Simulation summary

When a SnSe2-supported ZrSSe layer (Se-Zr-S upward) in AbC AcB registry (sites lettered from the bottom, anions in capitals, strained to a common lattice) is calculated with optB86b-vdW (remark: not checked against measurements), the calculated band gap is 0.55 eV.
We ran DD-PBE0 on r²SCAN geometries on Y_i in amorphous Ta3N5 (charge +3, mean over cells) (remark: not checked against measurements; a learned potential made the glass; a lower path may be missing) and found that its barrier to migrate 10 Å from its lowest site is 4.58 eV.
When Li on Ga's site in beta-Ga2O3 (C2/m) (charge -1, spin 1/2, on the Ga site with 4 O at a mean 1.84 Å, about Cs symmetry, nucleus: Ga with 6 O at 1.93 to 2.10 Å, 2.01 Å from the atom with the most spin, mean of 2 alike) is calculated with DD-PBE0 on HSE06 geometries (remark: the isotropic part lacks core polarization), the isotropic ⁶⁹Ga hyperfine coupling a is -67.0 MHz and the axial ⁶⁹Ga hyperfine coupling b (A∥ = a + 2b) is -0.93 MHz.
We ran PBE0-D3(BJ) on r²SCAN+rVV10 geometries on the reaction Zn-O + NH3 → Zn-NH2 + H-O of one molecule with one Zn-O bond in amorphous ZnSnO3 (at one 2.09 Å bond picked as typical, with the attacked Zn bonded to 4 O, and the leaving O to 2 Sn and 1 Zn at angles of 95° and 140° to the bond) (remark: not checked against measurements; a learned potential made the glass; other bonds change too; the search is unsure in glasses with a metal) and found that its energy of the molecule beside the bond before it reacts (relative to the free gas and the empty glass) is 1.38 eV.